DFT results

| compound | space group | case | theory | remark | ⁷⁵As isotropic hyperfine coupling constant a_iso [MHz] | b(⁷⁵As) (anisotropic hf term, A∥ = a + 2b) [MHz] |
|---|---|---|---|---|---|---|
| zinc-blende GaAs | F-43m | Sn on As's site, charge 0, spin 1/2, about C1 symmetry, nucleus: As with 4 Ga at 2.45 to 2.47 Å, 3.99 Å from the atom with the most spin | PBEsol on HSE06 geometries | probably depends on the cell's size; sensitive to the k-mesh; the isotropic part lacks core polarization; in a test radical the isotropic part was over 25% off the all-electron value | 10.7 | 14.8 |